Computed values

1. thermal atomic layer deposition of Rh on Rh(211) from Rh(CH₂CHCH₂)(CO)₂ and N₂H₄, with Rh(CH₂CHCH₂)(CO)₂ dosed first, doses: 10 Pa for 2 s then 100 Pa for 10 s, with 5 s purges: a mean-field microkinetic model on r2SCAN+rVV10//rev-vdW-DF2 (worse than guessing on published processes) (remark: this model missed its lab check; every site acts as a step edge in the model; the precursor already loosens a ligand as it lands; the model has no sink for the precursor's carbon, so any that stays limits growth; the slab's lower magnetic state isn't used; self-limited growth) net growth per cycle of rhodium at a deposition temperature of 300 °C 13 atoms/nm², net growth per cycle of rhodium at a deposition temperature of 400 °C 12 atoms/nm²
2. thermal ALD of RhSi on Si-terminated MnP-type RhSi(011) (b < a < c) using [RhCl(CO)₂]2 followed by SiH₄, doses: 10 Pa for 2 s then 100 Pa for 10 s, with 5 s purges: a mean-field microkinetic model on rev-vdW-DF2 (worse than guessing on published processes) (remark: this model missed its lab check; growth from the precursor alone may be false; the model has no sink for the precursor's carbon, so any that stays limits growth; some by-products' volatility is assumed; saturation is unsure, as dense layers rebuild the surface; no growth of RhSi, with solid SiO2 favoured; that may be false, as this functional puts deposition too far uphill) net growth per cycle of rhodium at a deposition temperature of 100 °C 0.00 atoms/nm², net growth per cycle of silicon at a deposition temperature of 100 °C 0.00 atoms/nm²